Calculated properties

Within DFT (r2SCAN), Ce2PuO6 (space group P-3m1) is found to have a μ_0M_s of 0.39 T.

PbNaBrF2 (space group P4mm) was studied in DFT (r2SCAN), where its per-atom electron population of the occupied Pb(6s) states equals 1.9, its occupied Pb 6s band centre relative to the VBM equals -5.26 eV, its per-atom electron population of the occupied Pb(6p) states equals 0.8, its occupied Pb 6p band centre relative to the VBM equals -2.88 eV, its per-atom electron population of the occupied Br(4p) states equals 5.5 and its occupied Br 4p band centre relative to the VBM equals -0.80 eV.

Pb3Bi2O8 (space group C2/m) was studied in DFT (r2SCAN), where its enthalpy of formation equals -1.05 eV atom⁻¹.

Within r2SCAN+rVV10, C11H13N5 (space group C2/c) is found to have a minimum H–N interatomic distance of 1.02 Å, a minimum C–H interatomic distance of 1.08 Å and a minimum C–N interatomic distance of 1.30 Å.

Within DFT (r2SCAN), RhGe (space group Pnma) is found to have a R(450 nm) of 48 %, a R(550 nm) of 51 %, a R(633 nm) of 49 % and a R(650 nm) of 49 %.

LaIr5 (space group P6/mmm) was studied in DFT (r2SCAN), where its partial DOS of La 5d states at EF per eV and La atom equals 0.36, its partial DOS of La 4f states at EF per eV and La atom equals 0.11 and its partial DOS of Ir 5d states at EF per eV and Ir atom equals 1.27.

VRbSe2 (space group Fddd) was studied in r2SCAN+rVV10, where its compression modulus equals 19 GPa.

PdSrF6 (space group R-3) was studied in DFT (r2SCAN), where its Pugh ratio (K/G) equals 2.27, its vl equals 2.72 km/s, its speed of sound (transverse waves) equals 1.43 km/s, its vm equals 1.60 km/s, its TD equals 193 K and its κL,min equals 0.51 W/mK.

Within r2SCAN shifted to the HSE06 gap, Na2PdP2O7 (space group C2/c) is found to have a refractive index n (λ → ∞) of 1.68, a high-frequency dielectric constant of 2.81, a refractive index at a wavelength of 589 nm of 1.70, a static electronic birefringence of 0.050, a 589 nm birefringence of 0.056 and an Abbe's number of 36.

Within DFT (r2SCAN), Ta4ScC4 (space group I4/m) is found to have an interband ε2 at 3 eV of 11 and an interband ε2 at 5 eV of 10.

Sn3Pt4Sr2As (space group P-4m2) was studied in DFT (r2SCAN), where its interband ε2 at 3 eV equals 6.2 and its interband ε2 at 5 eV equals 7.3.

BiGaNi2Ti2 (space group I-42d) was studied in DFT (r2SCAN), where its main component Vzz of the EFG tensor at Bi equals 8.39 ×10²¹ V/m², its electric field gradient asymmetry η at the bismuth nucleus equals 0.00, its absolute value of the nuclear quadrupole coupling constant of bismuth equals 85.6 MHz and its position of the highest-frequency peak in the bismuth NQR spectrum equals 14.3 MHz.

Within r2SCAN+rVV10, Ag2BaSbTe4 (space group I222) is found to have a main component Vzz of the EFG tensor at Ag of -11.8 ×10²¹ V/m², an electric field gradient asymmetry η at the silver nucleus of 0.28, a main component Vzz of the EFG tensor at Ba of -1.85 ×10²¹ V/m², an electric field gradient asymmetry η at the barium nucleus of 0.38, an absolute value of the nuclear quadrupole coupling constant of barium of 10.6 MHz and a position of the highest-frequency peak in the barium NQR spectrum of 5.41 MHz.

Within DFT (r2SCAN), SnNi2Ca (space group P6_3/mmc) is found to have a partial DOS of Ca 3d states at EF per eV and Ca atom of 0.21, a partial DOS of Ni 3d states at EF per eV and Ni atom of 0.57, a partial DOS of Sn 5s states at EF per eV and Sn atom of 0.023 and a partial DOS of Sn 5p states at EF per eV and Sn atom of 0.43.

Within r2SCAN+rVV10 shifted to the HSE06 gap, C34H32N4O8Zn2 (space group P-1) is found to have a refractive index n (λ → ∞) of 1.73, a high-frequency dielectric constant of 3.01, a refractive index at a wavelength of 589 nm of 1.77, a static electronic birefringence of 0.201, a 589 nm birefringence of 0.223 and an Abbe's number of 30.

Within r2SCAN+U, Zn2VO9P2 (space group I4cm) is found to have a Weiss constant θ of -4.5 K.